ordered InP₀.₄As₀.₆ (I4̄m2); r²SCAN+D4; m_e* 0.03 m_0
MoPt₂ (Immm), -1.6% biaxial strain in the (100) plane; PET-OMat-S (machine-learned potential); energy relative to the unstrained structure 12.27 meV/atom; mean in-plane stress (negative in compression) -8.204 GPa
Al₂ClCuSe₃ (Cm); HSE06; calculated E_g 2.5 eV
C₄TaTi₃ (Cmmm); PET-OMat-S (machine-learned potential); cell volume per atom 10 A^3/atom